Computed values

InNa3 in No. 225
functional: PBE
volumetric mass density: 2.547 g/cm3
mean nearest-neighbour (NN) spacing: 3.389 Å
lattice constant a: 7.826 Å
average bond length from Na to its 8 closest atoms: 3.389 Å
average bond length from In to its 8 closest atoms: 3.389 Å

Ti2SnZrPb2Sr2O12 in No. 107
functional: PBEsol
volumetric mass density: 6.947 g/cm3
mean nearest-neighbour (NN) spacing: 2.093 Å
lattice constant a: 5.651 Å
lattice parameter c: 16.28 Å
average bond length from Zr to its 5 closest atoms: 2.029 Å
average bond length from Sn to its 5 closest atoms: 2.016 Å

Al8AsP3Sb4 in I-4m2
functional: PBEsol
volumetric mass density: 3.628 g/cm3
mean nearest-neighbour (NN) spacing: 2.476 Å
lattice constant a: 8.252 Å
lattice parameter c: 11.71 Å
average bond length from As to its 4 closest atoms: 2.488 Å
average bond length from P to its 4 closest atoms: 2.429 Å

Li12Hg3Ag in No. 221
functional: PBE
volumetric mass density: 4.757 g/cm3
mean nearest-neighbour (NN) spacing: 2.810 Å
lattice constant a: 6.517 Å
average bond length from Hg to its 8 closest atoms: 2.830 Å
average bond length from Ag to its 8 closest atoms: 2.799 Å

Ga2AlIn3P5As in No. 1
functional: PBE
volumetric mass density: 4.282 g/cm3
mean nearest-neighbour (NN) spacing: 2.443 Å
lattice constant a: 7.060 Å
b lattice parameter: 8.136 Å
lattice parameter c: 10.80 Å
average bond length from Ga to its 4 closest atoms: 2.426 Å

HgZn3Cd8S2Se10 in No. 1
functional: r2SCAN
volumetric mass density: 5.571 g/cm3
mean nearest-neighbour (NN) spacing: 2.529 Å
lattice constant a: 8.113 Å
b lattice parameter: 8.435 Å
lattice parameter c: 10.91 Å
average bond length from Hg to its 4 closest atoms: 2.670 Å

Pd2InCu3Ag3Co3 in No. 156
functional: PBEsol
volumetric mass density: 9.277 g/cm3
mean nearest-neighbour (NN) spacing: 2.519 Å
lattice constant a: 4.812 Å
lattice parameter c: 9.092 Å
average bond length from In to its 9 closest atoms: 2.683 Å
average bond length from Pd to its 9 closest atoms: 2.702 Å

Li3VS4 in P-43m
functional: PBEsol
volumetric mass density: 1.597 g/cm3
mean nearest-neighbour (NN) spacing: 2.264 Å
lattice constant a: 5.925 Å
average bond length from Li to its 4 closest atoms: 2.458 Å

ordered Y2Hf0.5Zr1.5O7 in No. 166
functional: PBE
volumetric mass density: 5.857 g/cm3
mean nearest-neighbour (NN) spacing: 2.138 Å
lattice constant a: 7.448 Å
lattice parameter c: 18.27 Å
average bond length from Hf to its 6 closest atoms: 2.073 Å
average bond length from Zr to its 6 closest atoms: 2.092 Å

TiW3Si2C6 in No. 157
functional: r2SCAN
volumetric mass density: 8.330 g/cm3
mean nearest-neighbour (NN) spacing: 1.949 Å
lattice constant a: 5.548 Å
lattice parameter c: 5.441 Å
average bond length from Si to its 4 closest atoms: 1.876 Å
average bond length from Ti to its 4 closest atoms: 2.093 Å

Hf4Si4P2ICl in I4mm
functional: PBEsol
volumetric mass density: 8.232 g/cm3
mean nearest-neighbour (NN) spacing: 2.633 Å
lattice constant a: 5.003 Å
lattice parameter c: 16.94 Å
average bond length from I to its 13 closest atoms: 3.173 Å
average bond length from Cl to its 13 closest atoms: 3.217 Å

ordered Si0.5Sn0.375Ge0.125 in No. 42
functional: PBE
volumetric mass density: 4.293 g/cm3
mean nearest-neighbour (NN) spacing: 2.509 Å
lattice constant a: 8.312 Å
b lattice parameter: 8.425 Å
lattice parameter c: 11.96 Å
average bond length from Ge to its 4 closest atoms: 2.546 Å

Sc3AlIn2N6 in Pmm2
functional: PBEsol
volumetric mass density: 5.843 g/cm3
mean nearest-neighbour (NN) spacing: 2.202 Å
lattice constant a: 3.162 Å
b lattice parameter: 4.527 Å
lattice parameter c: 9.439 Å
average bond length from In to its 6 closest atoms: 2.262 Å

ordered BeZn2TeS0.5Se1.5 in No. 8
functional: PBEsol
volumetric mass density: 5.101 g/cm3
mean nearest-neighbour (NN) spacing: 2.344 Å
lattice constant a: 17.23 Å
b lattice parameter: 3.943 Å
lattice parameter c: 7.936 Å
conventional unit-cell parameter β: 103.9 degrees

SnCdI2Br2 in No. 12
functional: rev-vdW-DF2
volumetric mass density: 5.040 g/cm3
mean nearest-neighbour (NN) spacing: 2.922 Å
lattice constant a: 13.63 Å
b lattice parameter: 4.239 Å
lattice parameter c: 7.449 Å
conventional unit-cell parameter β: 99.27 degrees

ordered Ta0.5Nb0.5P in No. 7
functional: PBEsol
volumetric mass density: 8.993 g/cm3
mean nearest-neighbour (NN) spacing: 2.513 Å
lattice constant a: 4.688 Å
b lattice parameter: 4.688 Å
lattice parameter c: 6.110 Å
conventional unit-cell parameter β: 112.6 degrees

NiPd2Sb4 in Cm
functional: PBEsol
volumetric mass density: 8.875 g/cm3
mean nearest-neighbour (NN) spacing: 2.653 Å
lattice constant a: 12.68 Å
b lattice parameter: 4.083 Å
lattice parameter c: 5.741 Å
conventional unit-cell parameter β: 107.2 degrees

Al9Mo2TaTi4 in No. 47
functional: LDA
volumetric mass density: 5.535 g/cm3
mean nearest-neighbour (NN) spacing: 2.732 Å
lattice constant a: 5.495 Å
b lattice parameter: 5.500 Å
lattice parameter c: 8.011 Å
average bond length from Mo to its 12 closest atoms: 2.772 Å

ordered PtSi0.5Ge0.5 in No. 26
functional: PBE
volumetric mass density: 12.61 g/cm3
mean nearest-neighbour (NN) spacing: 2.458 Å
lattice constant a: 3.681 Å
b lattice parameter: 6.109 Å
lattice parameter c: 5.750 Å
average bond length from Si to its 8 closest atoms: 2.682 Å

ordered ScTa0.5Nb0.5O4 in No. 71
functional: PBEsol
volumetric mass density: 5.764 g/cm3
mean nearest-neighbour (NN) spacing: 1.992 Å
lattice constant a: 6.223 Å
b lattice parameter: 6.653 Å
lattice parameter c: 6.843 Å
average bond length from Ta to its 6 closest atoms: 1.994 Å

Sn3Ge4C3 in Cm
functional: PBE
volumetric mass density: 5.962 g/cm3
mean nearest-neighbour (NN) spacing: 2.207 Å
lattice constant a: 12.47 Å
b lattice parameter: 3.751 Å
lattice parameter c: 9.282 Å
conventional unit-cell parameter β: 118.8 degrees

AlGaP2 in P-4m2
functional: r2SCAN
volumetric mass density: 3.229 g/cm3
mean nearest-neighbour (NN) spacing: 2.365 Å
average bond length from Al to its 4 closest atoms: 2.365 Å
average bond length from Ga to its 4 closest atoms: 2.368 Å

ZrHf2CN2 in No. 6
functional: PBEsol
volumetric mass density: 11.46 g/cm3
mean nearest-neighbour (NN) spacing: 2.256 Å
lattice constant a: 5.578 Å
b lattice parameter: 3.222 Å
lattice parameter c: 7.874 Å
conventional unit-cell parameter β: 90.06 degrees

Zr2HO3 in No. 224
functional: PBE
volumetric mass density: 5.849 g/cm3
mean nearest-neighbour (NN) spacing: 2.201 Å
lattice constant a: 5.084 Å
average bond length from H to its 4 closest atoms: 2.201 Å
average bond length from O to its 4 closest atoms: 2.201 Å

Ga5Al3N3Sb3As2 in P3m1
functional: LDA
volumetric mass density: 5.272 g/cm3
mean nearest-neighbour (NN) spacing: 2.199 Å
lattice constant a: 3.760 Å
lattice parameter c: 25.39 Å
average bond length from As to its 4 closest atoms: 2.381 Å
average bond length from Sb to its 4 closest atoms: 2.561 Å

ordered Sb2TeSe0.25S1.75 in No. 6
functional: PBE+D3(BJ)
volumetric mass density: 5.600 g/cm3
mean nearest-neighbour (NN) spacing: 2.632 Å
lattice constant a: 11.12 Å
b lattice parameter: 3.983 Å
lattice parameter c: 11.97 Å
conventional unit-cell parameter β: 90.32 degrees

rock-salt ScN
functional: PBE
volumetric mass density: 4.247 g/cm3
mean nearest-neighbour (NN) spacing: 2.259 Å
average bond length from N to its 6 closest atoms: 2.259 Å
experiment: density = 4.21 g/cm³ (cubic, theoretical density)

SnHfGe2O8 in P2
functional: r2SCAN
volumetric mass density: 7.454 g/cm3
mean nearest-neighbour (NN) spacing: 1.916 Å
lattice constant a: 4.561 Å
b lattice parameter: 5.535 Å
lattice parameter c: 5.035 Å
conventional unit-cell parameter β: 90.54 degrees

Na2Cd3SeS3 in R3m
functional: PBEsol
volumetric mass density: 4.070 g/cm3
mean nearest-neighbour (NN) spacing: 2.605 Å
lattice constant a: 8.692 Å
lattice parameter c: 10.45 Å
average bond length from S to its 5 closest atoms: 2.613 Å
average bond length from Se to its 5 closest atoms: 2.714 Å

TaTi3O8 in Pmmm
functional: r2SCAN
volumetric mass density: 5.770 g/cm3
mean nearest-neighbour (NN) spacing: 1.980 Å
lattice constant a: 2.992 Å
b lattice parameter: 6.574 Å
lattice parameter c: 6.623 Å
average bond length from Ti to its 6 closest atoms: 1.987 Å

TeSe5 in No. 1
functional: PBE
volumetric mass density: 4.762 g/cm3
mean nearest-neighbour (NN) spacing: 2.446 Å
lattice constant a: 4.517 Å
b lattice parameter: 6.828 Å
lattice parameter c: 6.848 Å
average bond length from Te to its 2 closest atoms: 2.609 Å

La2TaNbO8 in P2
functional: PBEsol
volumetric mass density: 6.957 g/cm3
mean nearest-neighbour (NN) spacing: 2.000 Å
lattice constant a: 5.289 Å
b lattice parameter: 5.663 Å
lattice parameter c: 5.455 Å
conventional unit-cell parameter β: 96.79 degrees